## monoclinic HfO2 (P21/c), H interstitial defect, in the q = -1 charge state
PBEsol results
H self-force constant along the softest principal axis: 2.8 eV/Å²
middle eigenvalue of the on-site force-constant matrix of H: 6.8 eV/Å²
largest eigenvalue of the on-site force-constant matrix of H: 8.0 eV/Å²

## Sr-substituted m-phase HfO2 (P21/c) with a Sr cation fraction of 3.12% and a compensating O-vacancy fraction of 1.56%, fully relaxed, single Hf31SrO63 SQS
PBEsol results
mean static relative permittivity at constant strain: 18.4
minimum principal value of the static relative permittivity tensor at fixed strain: 15.3
median principal value of the static relative permittivity tensor, constant strain: 19.2
maximum principal value of the clamped static dielectric tensor (constant strain): 20.6

## CHCCC* → CHC* + C2* on Mo(321)
r²SCAN+rVV10//rev-vdW-DF2 results
remark: not checked against measurements
reaction energy relative to isolated adsorbed species, without coadsorbate interactions: -0.92 eV

## HfO2 (monoclinic, (001) orientation) on SiO2 (amorphous), Hf atom (bonded to 2 H at 1.92 to 2.00 Å and 6 O at 2.09 to 2.57 Å; bonded to the added H; 1.3 Å into the monoclinic HfO2 from the interface) at an O vacancy with added 2 H (charge -2; 1.2 Å into the monoclinic HfO2 from the interface) in a stack
PBEsol ΔSCF on HSE06 geometries results
remark: atoms' shifts narrowly missed their lab check; one small model of the interface; the frozen core made Hf's shifts 21% too large in test molecules
Hf 4f BE shift vs. the mean BE inside defect-free m-HfO2: -1.50 eV
Hf 4f core-level shift in the initial-state approximation, referenced to the average over interior sites of defect-free m-HfO2: -0.75 eV
final-state term of ΔEB(Hf 4f) relative to the mean EB inside defect-free monoclinic HfO2: -0.75 eV

## a-Si3N4 (NH2 areal density = 4.3 nm⁻², NH areal density = 4.3 nm⁻²), etch step (*N)2(*NH)Si(NH2) + HF(g) + HF(g) → (*N)(*NH)SiF(NH2) + *NH + HF(g) (HF breaking the Si-N back bond (to *N), with a second HF as the proton's relay), Si site with initial Si-N bond lengths of 1.71, 1.71, 1.81 and 1.85 Å, cleavage of the 1.81 Å bond, 1.16 nm² surface cell
r²SCAN+rVV10 results
remark: its edge-sharing tetrahedra may be unusually reactive; one patch of a glass that a learned potential made; one site of one small amorphous model; the surface is metastable, as it has a lower form
calculated E_LUMO − E_HOMO of the reacted thin slab (surface states counted, any gas product removed): 3.72 eV

## α-AlF3(01-12) at its fivefold-coordinated site, ligand transfer F* + SiHCl(CH3)2 → Cl* + SiHF(CH3)2, which hands Cl to a top Al atom (originally bonded to 5 F), 1.92 nm² supercell
r²SCAN+rVV10 results
remark: not checked against measurements
adsorption energy before reaction (negative if bound): -1.11 eV
E(adsorbed products) − E(separated reactants): -0.95 eV

## reaction CCHCH(O)CHCC* + O* → CCHCH(O)CCC* + OH* on the Ru(10-11) surface
harmonic transition-state theory on rev-vdW-DF2 results
remark: this method missed its lab check on barriers; the barrier may be too low, as DFT didn't follow the whole path
lg(kf/s⁻¹) at 200 °C, site-normalised, unit coverages: -3.9
lg(kf/s⁻¹) at 300 °C, site-normalised, unit coverages: -0.9
lg(kf/s⁻¹) at 400 °C, site-normalised, unit coverages: 1.3
log10 of the reverse rate coefficient in s⁻¹ per surface site at 300 °C, for unit coverages of the reacting species: 5.9

## gas-phase abstraction from AlCl3 by SiCl3 to form AlCl2 and SiCl4
PW6B95-D3(BJ)//ωB97X-D3(BJ) results
remark: the same calculation in ωB97M-V missed its lab check on activation energies
activation enthalpy at 298 K relative to the separated reactants on the doublet surface: 29.6 kJ mol⁻¹